According to B3LYP, a neutral Pt vacancy in PtCoF6 (space group P-31c) (48-atom cell) has a theoretical widest gap near the Fermi level of 2.278 eV, a theoretical gap between filled and empty levels of 0.822 eV, a net spin moment of the cell of 22 μB and a largest spin moment on one atom of 2.987 μB.

At the DD-r2SCANH level, ScBi2S4Br (space group C2/m) shows a theoretical widest gap near the Fermi level of 2.957 eV and a theoretical gap between filled and empty levels of 2.957 eV.

At the DD-r2SCANH level, a substitutional As impurity at the Se site (next to 3 Hf) in PtHf2S4Se2 (space group P3m1) (12.5% As) shows a theoretical widest gap near the Fermi level of 0.432 eV and a theoretical gap between filled and empty levels of 0.000 eV.

At the vdW-DF2 level, Mg3Rb2GeP4 (space group C222) shows a theoretical widest gap near the Fermi level of 0.934 eV and a theoretical gap between filled and empty levels of 0.934 eV.

According to r2SCAN+D3(BJ), a substitutional Sn impurity at the Si site in melilite-type MgBa2Si2O7 (1 in 8) has a theoretical widest gap near the Fermi level of 4.322 eV and a theoretical gap between filled and empty levels of 4.322 eV. As measured, MgBa2Si2O7 (phase not stated) has a band gap of 7.44 eV (approximate, host of Eu-doped phosphor, photoluminescence excitation).

At the r²SCAN level, Cd substituting for Si in Mg2SiO4 (space group Fd-3m) (25% Cd) (remark: doubtful: the cells may differ in a second way, such as a distortion that only some of them made, so their differences needn't come from the stated change) shows a theoretical widest gap near the Fermi level of 3.507 eV and a theoretical gap between filled and empty levels of 0.536 eV. Experimentally, undoped Mg2SiO4 (forsterite, Pnma) has an optical gap of 7.5 eV (single crystal, onset of absorption, possibly excitonic, band gap may be higher, optical transmission).

At the HISS level, VAgSrO4 (space group P21/m) shows a theoretical widest gap near the Fermi level of 4.822 eV and a theoretical gap between filled and empty levels of 4.822 eV.

According to DSH, BaIn2Te4 (space group I422) has a theoretical widest gap near the Fermi level of 1.977 eV and a theoretical gap between filled and empty levels of 1.977 eV.

At the vdW-DF2 level, a neutral Se vacancy in Tl2SeBr6 (space group I4/m) (36-atom cell) shows a theoretical widest gap near the Fermi level of 0.948 eV and a theoretical gap between filled and empty levels of 0.948 eV.

According to HSE, Zn2HgS3 (space group R3) has a theoretical widest gap near the Fermi level of 2.027 eV and a theoretical gap between filled and empty levels of 2.027 eV.

According to r2SCAN+rVV10, Ge8S3Se3Te2 (space group Cm) has a theoretical widest gap near the Fermi level of 0.989 eV and a theoretical gap between filled and empty levels of 0.989 eV.

At the AK13 level, Cd7S6Se (space group R3m) shows a theoretical widest gap near the Fermi level of 2.335 eV and a theoretical gap between filled and empty levels of 2.335 eV.